Computed values

Crystal  Symmetry  Functional  DOS at E_F [per eV per atom]
orthorhombic As1 S4 Y5  Immm  r²SCAN  0.41